First-principles data

| Formula | Space group | Case | Functional | Remark | Result |
|---|---|---|---|---|---|
| monoclinic RhCoAl$_{2}$ | C2/m, No. 12 | - | PET-OMat-S (machine-learned potential) | not the ground state; without LO-TO splitting | top zone-centre optical mode 366 cm⁻¹ |
| TaSi | Cmmm | - | DFT-PBE | - | average volume per atom 15.7 Å³/atom |
| MnPdPtNi | Pmmm | - | DFT (LDA) | doubtful | mean Fermi speed 2.721 10⁵ m/s |
| cubic Fe$_{3}$Co | Pm-3m, No. 221 | in the unit cell of Fe$_{3}$Pt | DFT-PBE | - | mean NN distance 2.648 Å; average Co-site bond length (12 nearest neighbors) 2.648 Å |
| orthorhombic Ag$_{2}$Na$_{2}$Cl$_{3}$Br | Pmm2, No. 25 | in the unit cell of Ag$_{2}$Cu$_{2}$Cl$_{3}$Br | PBE+D3 | - | calculated lowest direct bandgap 2.494 eV |
| orthorhombic AuInF$_{4}$ | Cmmm, No. 65 | - | r2SCAN+D3(BJ) | doubtful | unit cell dimension b 7.997 Å |
| β-CoAl | - | - | MEAM (force field) | - | average volume per atom 11.7 Å³/atom |
| tetragonal Hg$_{2}$TeS | P4/mmm, No. 123 | - | DFT-PBE | - | crystallographic density D$_{x}$ 9.539 g cm⁻³; mean NN distance 3.075 Å; unit cell dimension a 3.490 Å; unit-cell edge length c 8.015 Å; average Hg-site bond length (13 nearest neighbors) 3.289 Å |
| Rb2CsScF6 | I4/m, #87 | - | DFT-PBEsol | - | calculated lowest direct bandgap 6.311 eV |
| cubic MnRhNiPb | F-43m, No. 216 | - | DFT-PBEsol | - | density of electronic states g(E) within roughly 0.2 eV on either side of the Fermi level 0.772 states/eV per atom; mean Fermi speed 4.020 10⁵ m/s; spin polarization around the Fermi energy -31.04 %; highest spin magnetic moment among all atomic sites 3.663 Bohr magnetons |
| hexagonal La$_{8}$Te | P-62m, No. 189 | (11-20) in-plane biaxial strain of +1.5% | rev-vdW-DF2 | - | calculated energy gap 0.00 eV |
| ZrNbMn | Imma | +0.8% uniaxial strain along [001] | DFT-PBE | - | maximum first-shell bond length around niobium 3.091 Å; average strain perpendicular to the loading direction -0.314 % |